Relaxed structures from a DFT study of O at the coincidence interface of Cu(111) with β-Si3N4(0001)

They can include metastable forms and reference structures, such as a clean host or a free molecule. Learned potentials proposed many of the starting structures, and made any amorphous part.

A slab (Cu60N32Si24), relaxed in r2SCAN with the first 23 atoms held:
116
Lattice="7.5849 0 0 -3.7924 6.5687 0 0 0 37.65" pbc="T T F"
N 2.398 0.211 15.464
N 6.218 1.977 15.464
Si 0.215 2.674 15.516
N 0.006 4.386 15.549
N 2.779 4.402 15.464
Si -1.581 5.061 15.516
Si 1.384 5.423 15.516
Si 2.376 1.151 16.909
Si 5.415 1.488 16.909
N 1.024 2.183 16.947
N 3.798 2.197 16.91
Si 3.604 3.951 16.909
N -2.411 4.607 16.947
N 1.406 6.37 16.947
Cu 0.073 2.856 18.585
Cu -1.353 5.094 18.585
Cu 1.298 5.21 18.585
Cu 3.698 0.677 18.944
Cu 5.165 2.87 18.944
Cu 2.532 3.043 18.944
Cu 1.276 0.68 18.962
Cu 6.373 0.77 18.962
Cu 3.747 5.14 18.962
N 0.006 4.386 6.497
N 2.367 0.26 6.712
N 6.191 1.925 6.712
N 2.837 4.405 6.713
Si -0.025 2.71 6.967
Si 1.473 5.197 6.967
Si -1.43 5.251 6.967
Si 2.404 1.184 8.116
Si 5.373 1.495 8.116
Si 3.619 3.911 8.116
N 3.798 2.197 8.157
N 1.031 2.269 8.218
N -2.34 4.557 8.218
N 1.327 6.332 8.218
N 2.35 0.248 9.641
N 6.21 1.916 9.641
N 0.006 4.386 9.645
N 2.835 4.425 9.641
Si 0.184 2.659 9.695
Si -1.579 5.095 9.695
Si 1.413 5.404 9.695
Si 2.412 1.17 11.101
Si 5.38 1.509 11.101
N 1.013 2.193 11.132
N 3.798 2.197 11.111
Si 3.603 3.911 11.101
N -2.397 4.611 11.132
N 1.402 6.355 11.132
N 2.387 0.226 12.563
N 6.211 1.96 12.563
Si 0.203 2.672 12.588
N 0.006 4.386 12.589
N 2.797 4.404 12.563
Si -1.577 5.072 12.588
Si 1.392 5.414 12.588
Si 2.409 1.169 14.017
Si 5.383 1.508 14.017
N 1.01 2.185 14.038
N 3.798 2.197 14.043
Si 3.603 3.913 14.017
N -2.403 4.617 14.038
N 1.41 6.357 14.038
Cu 0.003 4.388 20.652
Cu 5.05 0.001 20.928
Cu -1.216 2.217 20.941
Cu 1.264 2.211 20.927
Cu -2.514 4.384 20.928
Cu 2.492 4.419 20.938
Cu -1.267 6.53 20.939
Cu 0.003 0.01 20.982
Cu 3.796 2.199 20.957
Cu -0.001 1.48 23.007
Cu 2.521 1.464 22.988
Cu 5.065 1.477 22.989
Cu -1.251 3.674 22.96
Cu 1.244 3.674 22.956
Cu 3.78 3.673 22.988
Cu -2.529 5.848 23.007
Cu -0.004 5.835 22.959
Cu 2.517 5.855 23.005
Cu 3.791 0.744 25.041
Cu 2.513 2.935 25.039
Cu 5.051 2.943 25.037
Cu -1.268 5.125 25.048
Cu 1.251 5.129 25.049
Cu 6.313 0.746 25.063
Cu 1.254 0.752 25.063
Cu -0.001 2.942 25.05
Cu 3.785 5.131 25.057
Cu -0.015 0.025 27.121
Cu 2.521 0.026 27.103
Cu 5.045 0.024 27.125
Cu -1.274 2.213 27.101
Cu 1.254 2.215 27.136
Cu 3.78 2.209 27.104
Cu -2.54 4.403 27.107
Cu -0.01 4.403 27.11
Cu 2.513 4.4 27.1
Cu -1.262 3.666 29.139
Cu 3.757 3.668 29.137
Cu -2.542 5.89 29.14
Cu -0.048 1.472 29.189
Cu 2.542 1.47 29.185
Cu 5.04 1.471 29.185
Cu 1.249 3.715 29.187
Cu 0.001 5.879 29.186
Cu 2.495 5.874 29.189
Cu 1.252 0.763 31.138
Cu -0.012 2.95 31.139
Cu 2.513 2.949 31.138
Cu 5.043 2.996 31.123
Cu -1.312 5.119 31.124
Cu 3.818 5.117 31.123

A slab (Cu60N32Si24), relaxed in r2SCAN with the first 23 atoms held:
116
Lattice="7.5849 0 0 -3.7924 6.5687 0 0 0 37.65" pbc="T T F"
N 2.398 0.211 15.464
N 6.218 1.977 15.464
Si 0.215 2.674 15.516
N 0.006 4.386 15.549
N 2.779 4.402 15.464
Si -1.581 5.061 15.516
Si 1.384 5.423 15.516
Si 2.376 1.151 16.909
Si 5.415 1.488 16.909
N 1.024 2.183 16.947
N 3.798 2.197 16.91
Si 3.604 3.951 16.909
N -2.411 4.607 16.947
N 1.406 6.37 16.947
Cu 0.073 2.856 18.585
Cu -1.353 5.094 18.585
Cu 1.298 5.21 18.585
Cu 3.698 0.677 18.944
Cu 5.165 2.87 18.944
Cu 2.532 3.043 18.944
Cu 1.276 0.68 18.962
Cu 6.373 0.77 18.962
Cu 3.747 5.14 18.962
N 0.006 4.386 6.496
N 2.367 0.26 6.712
N 6.191 1.925 6.712
N 2.837 4.405 6.712
Si -0.025 2.71 6.966
Si 1.473 5.197 6.966
Si -1.43 5.251 6.966
Si 2.404 1.184 8.116
Si 5.373 1.495 8.116
Si 3.619 3.911 8.116
N 3.798 2.197 8.157
N 1.031 2.269 8.218
N -2.34 4.557 8.218
N 1.327 6.332 8.218
N 2.35 0.248 9.64
N 6.21 1.916 9.64
N 0.006 4.386 9.644
N 2.835 4.426 9.64
Si 0.184 2.659 9.695
Si -1.579 5.095 9.695
Si 1.413 5.404 9.695
Si 2.412 1.17 11.1
Si 5.38 1.509 11.101
N 1.013 2.193 11.131
N 3.798 2.197 11.111
Si 3.603 3.911 11.101
N -2.397 4.611 11.131
N 1.402 6.355 11.131
N 2.387 0.226 12.563
N 6.211 1.96 12.563
Si 0.203 2.672 12.588
N 0.006 4.386 12.589
N 2.797 4.404 12.563
Si -1.577 5.072 12.588
Si 1.392 5.414 12.588
Si 2.409 1.169 14.017
Si 5.383 1.508 14.017
N 1.01 2.185 14.038
N 3.798 2.197 14.043
Si 3.603 3.913 14.017
N -2.403 4.617 14.038
N 1.41 6.357 14.038
Cu 0.003 4.39 20.652
Cu 5.05 0.003 20.929
Cu -1.216 2.218 20.941
Cu 1.264 2.213 20.927
Cu -2.514 4.385 20.928
Cu 2.492 4.421 20.938
Cu -1.268 6.532 20.939
Cu 0.003 0.011 20.982
Cu 3.796 2.2 20.958
Cu -0.001 1.483 23.007
Cu 2.521 1.467 22.988
Cu 5.065 1.48 22.99
Cu -1.25 3.677 22.96
Cu 1.244 3.677 22.956
Cu 3.78 3.676 22.988
Cu -0.004 5.839 22.96
Cu -2.529 5.851 23.007
Cu 2.517 5.858 23.005
Cu 3.792 0.749 25.041
Cu 2.514 2.939 25.04
Cu 5.051 2.948 25.038
Cu -1.268 5.129 25.048
Cu 1.252 5.133 25.049
Cu 1.255 0.757 25.064
Cu 6.314 0.751 25.063
Cu 0 2.946 25.05
Cu 3.786 5.135 25.058
Cu -0.014 0.03 27.122
Cu 2.522 0.031 27.104
Cu 5.046 0.029 27.125
Cu -1.273 2.219 27.102
Cu 1.255 2.22 27.137
Cu 3.781 2.215 27.104
Cu -2.538 4.409 27.107
Cu -0.008 4.408 27.11
Cu 2.514 4.406 27.101
Cu -1.26 3.672 29.139
Cu 3.759 3.675 29.138
Cu -2.539 5.896 29.14
Cu -0.047 1.478 29.19
Cu 2.544 1.477 29.185
Cu 5.042 1.477 29.186
Cu 1.251 3.721 29.188
Cu 0.002 5.885 29.186
Cu 2.496 5.879 29.189
Cu 1.256 0.77 31.138
Cu -0.01 2.955 31.139
Cu 2.516 2.957 31.138
Cu 5.045 3.002 31.124
Cu -1.309 5.125 31.125
Cu 3.821 5.125 31.124

A slab (Cu60N32Si24), relaxed in r2SCAN with the first 23 atoms held:
116
Lattice="7.5849 0 0 -3.7924 6.5687 0 0 0 37.65" pbc="T T F"
N 2.398 0.211 15.464
N 6.218 1.977 15.464
Si 0.215 2.674 15.516
N 0.006 4.386 15.549
N 2.779 4.402 15.464
Si -1.581 5.061 15.516
Si 1.384 5.423 15.516
Si 2.376 1.151 16.909
Si 5.415 1.488 16.909
N 1.024 2.183 16.947
N 3.798 2.197 16.91
Si 3.604 3.951 16.909
N -2.411 4.607 16.947
N 1.406 6.37 16.947
Cu 0.073 2.856 18.585
Cu -1.353 5.094 18.585
Cu 1.298 5.21 18.585
Cu 3.698 0.677 18.944
Cu 5.165 2.87 18.944
Cu 2.532 3.043 18.944
Cu 1.276 0.68 18.962
Cu 6.373 0.77 18.962
Cu 3.747 5.14 18.962
N 0.006 4.386 6.497
N 2.367 0.26 6.712
N 6.191 1.925 6.712
N 2.837 4.405 6.712
Si -0.025 2.71 6.967
Si 1.473 5.197 6.967
Si -1.43 5.251 6.967
Si 2.403 1.184 8.116
Si 5.373 1.495 8.116
Si 3.619 3.911 8.116
N 3.798 2.196 8.157
N 1.031 2.269 8.218
N -2.34 4.557 8.218
N 1.327 6.332 8.218
N 2.35 0.248 9.64
N 6.21 1.916 9.641
N 0.006 4.386 9.645
N 2.835 4.425 9.641
Si 0.184 2.659 9.695
Si -1.579 5.095 9.695
Si 1.413 5.404 9.695
Si 2.412 1.17 11.101
Si 5.38 1.509 11.101
N 1.013 2.193 11.132
N 3.798 2.196 11.111
Si 3.603 3.91 11.101
N -2.397 4.61 11.132
N 1.402 6.355 11.132
N 2.387 0.226 12.563
N 6.211 1.96 12.563
Si 0.203 2.672 12.588
N 0.006 4.386 12.589
N 2.797 4.404 12.563
Si -1.577 5.072 12.588
Si 1.392 5.414 12.588
Si 2.409 1.169 14.017
Si 5.383 1.508 14.017
N 1.01 2.185 14.038
N 3.798 2.196 14.043
Si 3.603 3.913 14.017
N -2.403 4.617 14.038
N 1.41 6.357 14.038
Cu 0.004 4.384 20.654
Cu -1.217 2.212 20.94
Cu 1.264 2.207 20.925
Cu -2.514 4.38 20.927
Cu 2.494 4.414 20.938
Cu -1.267 6.525 20.94
Cu 1.257 6.564 20.928
Cu 0.003 0.007 20.981
Cu 3.795 2.195 20.957
Cu -0.001 1.473 23.008
Cu 2.521 1.455 22.986
Cu 5.063 1.467 22.987
Cu -1.253 3.666 22.959
Cu 1.244 3.665 22.954
Cu 3.781 3.665 22.987
Cu -2.528 5.839 23.005
Cu -0.003 5.826 22.963
Cu 2.518 5.846 23.003
Cu 3.789 0.73 25.042
Cu -0.005 2.932 25.048
Cu 2.514 2.922 25.033
Cu 5.051 2.931 25.034
Cu 1.255 0.736 25.059
Cu 6.312 0.732 25.059
Cu -1.269 5.111 25.053
Cu 1.251 5.115 25.05
Cu 3.787 5.118 25.056
Cu 2.519 0.005 27.115
Cu 5.039 0.005 27.122
Cu 7.571 0.006 27.121
Cu 1.252 2.198 27.113
Cu 3.778 2.194 27.095
Cu 6.306 2.198 27.102
Cu -0.015 4.388 27.122
Cu 2.514 4.385 27.094
Cu 5.045 4.386 27.106
Cu 3.769 3.659 29.122
Cu 2.516 1.44 29.172
Cu 5.026 1.441 29.173
Cu -0.023 1.471 29.152
Cu -1.265 3.676 29.177
Cu 1.227 3.679 29.175
Cu -0.019 5.846 29.225
Cu -2.518 5.855 29.175
Cu 2.479 5.851 29.178
Cu 7.566 0.011 31.133
Cu 1.238 2.192 31.133
Cu 3.769 2.24 31.133
Cu 6.297 2.185 31.136
Cu 2.542 4.366 31.138
Cu 4.995 4.363 31.134

A slab (Cu60N32OSi24), relaxed in r2SCAN with the first 23 atoms held:
117
Lattice="7.5849 0 0 -3.7924 6.5687 0 0 0 37.65" pbc="T T F"
N 2.398 0.211 15.464
N 6.218 1.977 15.464
Si 0.215 2.674 15.516
N 0.006 4.386 15.549
N 2.779 4.402 15.464
Si -1.581 5.061 15.516
Si 1.384 5.423 15.516
Si 2.376 1.151 16.909
Si 5.415 1.488 16.909
N 1.024 2.183 16.947
N 3.798 2.197 16.91
Si 3.604 3.951 16.909
N -2.411 4.607 16.947
N 1.406 6.37 16.947
Cu 0.073 2.856 18.585
Cu -1.353 5.094 18.585
Cu 1.298 5.21 18.585
Cu 3.698 0.677 18.944
Cu 5.165 2.87 18.944
Cu 2.532 3.043 18.944
Cu 1.276 0.68 18.962
Cu 6.373 0.77 18.962
Cu 3.747 5.14 18.962
O -0.41 1.419 5.896
N 0.042 4.38 6.473
N 2.43 0.219 6.739
N 6.032 2.166 6.743
N 2.836 4.355 6.717
Si 0.074 2.67 6.831
Si 1.491 5.186 6.942
Si -1.402 5.206 6.959
Si 2.378 1.158 8.123
Si 3.621 3.9 8.124
Si 5.324 1.495 8.185
N 0.989 2.219 8.198
N 3.766 2.185 8.206
N -2.33 4.526 8.217
N 1.394 6.338 8.194
N 2.342 0.235 9.65
N 0.019 4.393 9.624
N 2.843 4.423 9.645
N 6.196 1.932 9.655
Si 0.182 2.661 9.667
Si -1.574 5.084 9.691
Si 1.429 5.404 9.687
Si 2.401 1.167 11.101
Si 5.375 1.511 11.116
N 1.004 2.194 11.117
N 3.791 2.191 11.124
Si 3.606 3.906 11.105
N -2.39 4.597 11.132
N 1.408 6.356 11.126
N 2.379 0.224 12.565
N 6.211 1.96 12.57
Si 0.204 2.673 12.581
N 0.007 4.387 12.585
N 2.799 4.405 12.564
Si -1.577 5.07 12.588
Si 1.393 5.414 12.585
Si 2.407 1.169 14.017
Si 5.382 1.507 14.021
N 1.01 2.187 14.035
N 3.797 2.195 14.046
Si 3.603 3.912 14.018
N -2.402 4.614 14.038
N 1.409 6.356 14.036
Cu 0.007 4.386 20.654
Cu -1.213 2.214 20.94
Cu 1.268 2.209 20.926
Cu -2.51 4.382 20.927
Cu 2.497 4.415 20.94
Cu -1.265 6.527 20.939
Cu 1.26 6.566 20.927
Cu 0.006 0.007 20.982
Cu 3.799 2.196 20.958
Cu 0.005 1.476 23.006
Cu 2.525 1.458 22.988
Cu 5.07 1.47 22.989
Cu -1.247 3.668 22.959
Cu 1.248 3.668 22.956
Cu 3.787 3.668 22.988
Cu -2.524 5.842 23.007
Cu 0.002 5.83 22.959
Cu 2.523 5.848 23.005
Cu 3.796 0.735 25.037
Cu 0.002 2.935 25.05
Cu 2.52 2.928 25.035
Cu 5.058 2.936 25.037
Cu 1.257 5.118 25.049
Cu 1.259 0.74 25.062
Cu 6.323 0.735 25.062
Cu -1.261 5.114 25.051
Cu 3.795 5.123 25.061
Cu -0.005 0.011 27.141
Cu 2.525 0.009 27.103
Cu 5.053 0.009 27.11
Cu -1.266 2.203 27.1
Cu 1.258 2.204 27.111
Cu 3.788 2.2 27.096
Cu -2.529 4.392 27.112
Cu -0.005 4.39 27.124
Cu 2.522 4.392 27.1
Cu 2.503 1.462 29.137
Cu 5.066 1.464 29.137
Cu 3.783 3.682 29.137
Cu -0.01 1.51 29.185
Cu -1.257 3.671 29.186
Cu 1.241 3.673 29.188
Cu -2.506 5.836 29.184
Cu -0.009 5.833 29.186
Cu 2.489 5.832 29.187
Cu 1.254 0.742 31.134
Cu 6.315 0.739 31.136
Cu 3.786 0.784 31.123
Cu 2.56 2.909 31.124
Cu 5.011 2.909 31.123
Cu 3.788 5.123 31.135

A slab (Cu60N32OSi24), relaxed in r2SCAN with the first 23 atoms held:
117
Lattice="7.5849 0 0 -3.7924 6.5687 0 0 0 37.65" pbc="T T F"
N 2.398 0.211 15.464
N 6.218 1.977 15.464
Si 0.215 2.674 15.516
N 0.006 4.386 15.549
N 2.779 4.402 15.464
Si -1.581 5.061 15.516
Si 1.384 5.423 15.516
Si 2.376 1.151 16.909
Si 5.415 1.488 16.909
N 1.024 2.183 16.947
N 3.798 2.197 16.91
Si 3.604 3.951 16.909
N -2.411 4.607 16.947
N 1.406 6.37 16.947
Cu 0.073 2.856 18.585
Cu -1.353 5.094 18.585
Cu 1.298 5.21 18.585
Cu 3.698 0.677 18.944
Cu 5.165 2.87 18.944
Cu 2.532 3.043 18.944
Cu 1.276 0.68 18.962
Cu 6.373 0.77 18.962
Cu 3.747 5.14 18.962
O 0.19 3.51 5.451
N -0.909 3.981 6.538
N 1.897 0.174 6.737
N 3.519 4.824 6.748
N 6.402 1.268 6.789
Si -0.045 2.553 6.769
Si -2.139 5.132 6.876
Si 2.64 6.181 7.058
Si 2.265 1.114 8.043
N 3.733 2.119 7.989
N 0.997 2.348 8.144
Si 5.29 1.438 8.2
Si 3.641 3.825 8.23
N 1.437 6.258 8.245
N -2.362 4.4 8.434
N 2.338 0.241 9.611
N 6.19 1.919 9.622
Si 0.175 2.683 9.64
N 2.779 4.324 9.657
N -0.009 4.382 9.728
Si -1.568 5.08 9.738
Si 1.388 5.336 9.691
Si 2.394 1.163 11.076
Si 5.386 1.481 11.103
N 0.989 2.174 11.096
N 3.803 2.174 11.08
Si 3.607 3.889 11.124
N 1.427 6.328 11.117
N -2.419 4.627 11.175
N 2.393 0.231 12.555
N 6.209 1.952 12.556
Si 0.203 2.667 12.57
N -0.001 4.382 12.606
N 2.782 4.376 12.571
Si -1.582 5.077 12.607
Si 1.388 5.403 12.588
Si 2.408 1.17 14.012
Si 5.386 1.503 14.016
N 1.006 2.18 14.029
N 3.802 2.193 14.04
Si 3.601 3.908 14.023
N -2.409 4.62 14.049
N 1.415 6.353 14.034
Cu 0.005 4.387 20.654
Cu -1.215 2.215 20.94
Cu 1.266 2.21 20.926
Cu -2.511 4.383 20.927
Cu 2.495 4.416 20.939
Cu -1.267 6.528 20.94
Cu 1.258 6.567 20.927
Cu 0.004 0.008 20.982
Cu 3.797 2.197 20.958
Cu 0.002 1.477 23.006
Cu 2.522 1.46 22.987
Cu 5.067 1.471 22.989
Cu -1.251 3.67 22.96
Cu 1.245 3.669 22.956
Cu 3.783 3.669 22.988
Cu -2.527 5.843 23.007
Cu -0.002 5.832 22.959
Cu 2.52 5.85 23.005
Cu 3.792 0.737 25.037
Cu -0.002 2.937 25.05
Cu 2.516 2.931 25.035
Cu 5.053 2.938 25.037
Cu 1.253 5.12 25.049
Cu 1.254 0.742 25.062
Cu 6.319 0.737 25.062
Cu -1.266 5.116 25.051
Cu 3.79 5.125 25.061
Cu 2.519 0.012 27.103
Cu 5.047 0.011 27.11
Cu 7.575 0.013 27.141
Cu -1.272 2.205 27.1
Cu 1.253 2.206 27.111
Cu 3.782 2.203 27.096
Cu -2.535 4.395 27.112
Cu -0.01 4.392 27.124
Cu 2.517 4.394 27.1
Cu 2.497 1.465 29.137
Cu 5.06 1.466 29.137
Cu 3.777 3.685 29.137
Cu -0.016 1.512 29.185
Cu -1.263 3.674 29.186
Cu 1.235 3.676 29.188
Cu -2.512 5.839 29.184
Cu -0.015 5.836 29.186
Cu 2.483 5.835 29.187
Cu 1.248 0.745 31.134
Cu 6.308 0.742 31.136
Cu 3.779 0.787 31.123
Cu 2.553 2.912 31.124
Cu 5.005 2.912 31.123
Cu 3.781 5.127 31.135
